Hf(NEtMe)4 adsorbed on Ge(100)-(2×1), with one Cl on each dimer atom, coverage 0.39 per nm², intact by r2SCAN+rVV10 (remark: the gap nearly closes, so it's sensitive to the cell and method; at best metastable, as a reacted form is lower in r2SCAN+rVV10) -> E_def(surface) 0.03 eV, distortion energy of the adsorbate, E_dist,ads 0.09 eV, interaction energy (E_int) of the distorted fragments, adsorbate and surface -0.82 eV, Ec^nl contribution to E_ads -0.55 eV
bare Al(111), C atom (bonded to 3 H and C; one of 4 alike) of intact adsorbed Si(OEt)4, coverage 0.91 per nm² by r2SCAN on r2SCAN+rVV10 geometries -> ground-state QTAIM charge of C 0.00 e, CLS_max − CLS_min for C 1s over like atoms (initial state) 0.10 eV
bare monoclinic HfO2(-111), band of the Hf-Cl stretch of Cl bonded to Hf (one mode per cell) at the reacting site after the step HfCl3* → HfCl2* + Cl* (earlier: HfCl4 dissociates at its bond to Cl), 1.3 nm² cell by PBEsol (remark: not checked against measurements; the product may have lower forms; less sure, as it couples to atoms that were held; rough, from few k-points) -> IIR per cell (in-plane, x + y) 57 km/mol
inward hopping of O atoms at the TiSi(210) surface with Si/Ti termination, axes b < c < a, 1.0 O atoms/nm², from its most stable site up to 2.15 Å deep to that 2.15 to 4.3 Å deep by RPBE + harmonic transition-state theory on rescaled rev-vdW-DF2 geometries and vibrations (remark: not checked against measurements; a host atom moved far off its site) -> decimal logarithm of the rate constant k in reciprocal seconds at 200 °C 1.2, decimal logarithm of the rate constant k in reciprocal seconds at 300 °C 3.3, decimal logarithm of the rate constant k in reciprocal seconds at 400 °C 4.7
zinc-blende ZnS, In_Zn by HSE06 (remark: a lower state may be missing; a charge may not be stable; this method missed its lab check on levels) -> full width at half maximum of the emission band at 300 K for hole capture at charge 0 0.47 eV
MgZnO2 in space group Pmc2₁ with 3.12% Sn substitution on the Mg sublattice, 6.6×10²⁰ cm⁻³, ordered alloy, periodic array of neutral dopants, at the undoped r2SCAN lattice, no spin-orbit coupling by TASK on r2SCAN geometries (remark: not checked against measurements) -> Ev(doped) − Ev(undoped) for the lowest sublevel of the split edge -0.255 eV, spectral weight carried by the lowest component of the split valence band maximum 8 %, doping-induced shift of the second-lowest VBM-derived level -0.006 eV, spectral weight of the second-lowest VBM-derived level 68 %, energy shift with doping of the third-lowest level split from the valence band edge 0.172 eV, share of spectral weight in the third-lowest sublevel of the split VBM 15 %
breaking of the Si-N bond in a cluster model of SiCN, SiF3-NHCH3, on reaction with OH⁻ in the aqueous phase, 3 further explicit waters, etchant at 1 mol/L, associative path by ωB97M-V/C-PCM//B3LYP-D4 (remark: this method missed its lab check) -> ΔGRC relative to isolated reactants (T = 25 °C) 34.7 kJ/mol, free energy of the Si–O bond-forming transition state TS1 relative to the isolated reactants at 25 °C 34.2 kJ/mol, relative Gibbs energy of intermediate 1 (adduct, 25 °C, separated reactants = 0) 12.0 kJ/mol, second-intermediate free energy referenced to the free reactants (adduct, 25 °C) -70.6 kJ/mol, free energy at 25 °C of the third activated complex (3 hydrogen transfers) with the separated reactants taken as zero -27.8 kJ/mol, G_rel of the 3rd intermediate (adduct, T = 25 °C, zero at isolated reactants) -73.1 kJ/mol
rutile SnO2 in P42/mnm, Al on Sn's site next to Ga on Sn's site, charge -1, spin 1/2, about Cs symmetry, nucleus: Sn with 6 O at 2.06 to 2.10 Å, 3.69 Å from the atom with the most spin by HSE06 -> site spin magnetisation (Voronoi-cell integration) 0.000 electrons